At the one-shot HSE06 on r²SCAN+rVV10 orbitals and geometries level, an unsupported (001) nanosheet comprising 6 cationic layers of orthorhombic Pca21-HfO₂ (polar direction c, O exchanged for NH at a coverage of 1 per 26 Å² per face, face signs follow the as-cut polarization) (remark: not checked against measurements; the film left that phase as it relaxed, and what it became depends on the search; rough, as the bare film leaves this phase) shows a formation energy per NH replacing one O of the pristine slab, using NH₃ and producing H₂O (negative if favorable) of 1.051 eV.